Calculated properties

At the r2SCAN+D3(BJ)-ATM+SOC level, Pd6Sn2P [P31m] shows a mean density of states in a window of roughly ±0.4 eV centred on E$_{F}$ of 0.269 states/eV per atom.
At the PBEsol level, Ru$_{2}$RhAl$_{3}$(10$\bar{1}$0) surface [P$\bar{3}$m1] (film thickness 7.3 Å) shows an E$_{surf}$ of 2.92 J/m2.
At the PBEsol+D3(BJ) level, the neutral Cl vacancy in CsClF$_{2}$ [Pnnm] (periodic cell with 32 atoms) shows a total magnetization of the cell of 0.995 μB and a largest single-site spin moment (m$_{max}$) of 0.290 μB.
According to r2SCAN, a C dopant on a N site (site 4 of 4) in Ta$_{4}$Nb$_{3}$N$_{7}$ [P$\bar{6}$m2] (14.3% C substitution) has an a-axis length of 2.958 angstrom, a c-axis length of 20.12 angstrom, an average distance from the impurity site to the 6 nearest atoms of 2.219 angstrom and a ΔV/V (per-atom volumes) of 0.783 %.
According to LDA, Br substituting for I in Cr2Se2ClI [Pmm2] (1 in 4) (remark: doubtful: it includes the strain energy of another functional's geometry) has a substitution energy E$_{sub}$ of -0.45 eV.
According to r2SCAN, a Na dopant on a Mg site in MgGa$_{4}$O$_{7}$ [C2/c] (1 in every 4 substituted) has an a-axis length of 12.63 angstrom, a unit cell dimension b of 8.966 angstrom, a c-axis length of 5.503 angstrom, an average distance from the impurity site to the 5 nearest atoms of 2.212 angstrom and a ΔV/V (per-atom volumes) of 2.048 %.
At the HSE06 level, CrAlSe$_{3}$ [Cmc2$_{1}$] shows a calculated electronic band gap of 1.24 eV.
At the r2SCAN level, the (100) surface of W2B3 [Imm2] (6.1 Å film) shows a work function Φ of 5.12 eV.
According to SOGGA, Ba$_{2}$PbF$_{6}$(001) surface [Immm] (film thickness 12.8 Å) has an IP of 5.20 eV.
At the PET-MAD-S 1.6 (machine-learned potential) level, La substituting for Y in Y2CuAs2 [P63/mmc] (1 in 12) shows a substitution energy E$_{sub}$ of 0.05 eV.
At the rVV10 level, a Cu dopant on an Au site in Ca$_{2}$Pd$_{3}$AuSi$_{4}$ [P$\bar{4}$m2] (1 in every 4 substituted) (remark: doubtful: it includes the strain energy of another functional's geometry) shows a substitution energy E$_{sub}$ of 0.14 eV.
According to MACE-MPA-0 (machine-learned potential), Cs$_{2}$BeO$_{2}$ [C2/m] (remark: without LO-TO splitting) has a highest phonon wavenumber at q = 0 (without LO–TO splitting) of 1063 cm-1.
According to r2SCAN, a vanadium dopant on a Zr site (site 1 of 3) in Zr$_{3}$MoAl$_{2}$N$_{2}$ [P3m1] (1 in every 12 substituted) has a mean density of states in a window of roughly ±0.4 eV centred on E$_{F}$ of 0.445 states/eV per atom.
According to HSE06, an Au dopant on a Pt site (12-fold site) in CoPt$_{2}$ [P$\bar{6}$2m] (1 in every 18 substituted) (remark: doubtful: the reference from which the result counts may be unsound) has a substitution energy E$_{sub}$ of -1.45 eV.
At the r2SCAN level, the (110) surface of Au2AgZn [P4/mmm] (8.3 Å film) shows an average nearest-neighbour interatomic distance of 2.690 angstrom, a film thickness t from the outermost nuclear positions of 6.724 angstrom and a shortest interatomic contact of 2.623 angstrom.
At the r2SCAN level, a (110) film of ZrTe (around 10 Å in thickness) shows a mean density of states in a window of roughly ±0.2 eV centred on E$_{F}$ of 0.682 states/eV per atom.